{"formula": "shorted metal-ferroelectric-metal structure of Pca2_1 Hf0.5Zr0.5O2(001) with Pd(110) as top and bottom electrodes", "case": "8 cation planes thick, ordered alloy, fcc Pd strained to fit the film, abrupt single-domain model, polarization counted from cubic fluorite, polarized from bottom to top, with one O moved from the film's outermost layer into the electrode at the bottom interface, one per 79 Å², neutral cell", "xc": "PBEsol on r2SCAN+rVV10 geometries", "remark": "the same calculation in r2SCAN+rVV10 missed its lab check; an electrode reconstructed; the defect may be spread over several sites; includes a slide or shear of the stack", "reaction energy for oxygen transfer from the film into the electrode [eV]": 2.51}
{"formula": "IrAl/ZrO2/IrAl capacitor (polar Pca2_1 (001) film, (110) electrodes, short-circuited)", "case": "8 cation planes thick, CsCl-type IrAl strained to fit the film, abrupt single-domain model, polarization counted from cubic fluorite, polarized from bottom to top, with one O moved from the film's outermost layer into the electrode at the bottom interface, one per 80 Å², neutral cell", "xc": "LDA on r2SCAN+rVV10 geometries", "remark": "the same calculation in r2SCAN+rVV10 missed its lab check; an electrode reconstructed", "reaction energy for oxygen transfer from the film into the electrode [eV]": 2.14}